{"formula": "GdTiSbO6", "sg": "P312", "xc": "r2SCAN shifted to the HSE06 gap", "n(E ⊥ c) at 589 nm": 2.09, "real part of the refractive index for E ∥ c at 589 nm": 2.00}
{"formula": "ScRh2Al", "sg": "Fm-3m", "xc": "r2SCAN", "mean Bader charge on scandium atoms [e]": 1.58, "mean Bader charge on rhodium atoms [e]": -1.61, "mean Bader charge on aluminum atoms [e]": 1.64}
{"formula": "Ag2Zn4Al3", "sg": "P3m1, No. 156", "xc": "r2SCAN", "reflectance at 450 nm [%]": 87, "reflectance at 550 nm [%]": 88, "reflectance at 633 nm [%]": 88, "reflectance at 650 nm [%]": 88}
{"formula": "Na4DyPu3S8", "sg": "R-3m", "xc": "r2SCAN shifted to the HSE06 gap", "remark": "4f levels left out", "computed excess of the optical onset over the energy gap [eV]": 0.01, "absorption threshold for vertical transitions at α = 10 μm⁻¹ [eV]": 2.90, "589 nm absorption coefficient due to k-conserving transitions [per μm]": 0.00, "ideal solar cell efficiency η (thickness L = 0.5 μm, direct absorption) [%]": 15.7}
{"formula": "K2TlF3", "sg": "C2/m, No. 12", "xc": "r2SCAN", "NN K–F separation [angstrom]": 2.64, "NN Tl–F separation [angstrom]": 2.76}
{"formula": "Mg3Ni2IrIn3", "sg": "P-62m, No. 189", "xc": "r2SCAN", "real permittivity ε′ at 633 nm": -4.0, "ε″(633 nm)": 15}
{"formula": "ordered SrIn0.5Al0.5", "sg": "Amm2, No. 38", "xc": "r2SCAN", "worst-axis ρ0λ [×10⁻¹⁶ Ω m²]": 68.1}
{"formula": "AuI7", "sg": "P-1", "xc": "r2SCAN + SOC", "hole-band spin splitting [meV]": 0.00, "spin-splitting coefficient αVB [eV Å]": 0.00, "conduction-band spin splitting [meV]": 0.00, "spin-splitting coefficient αCB [eV Å]": 0.00}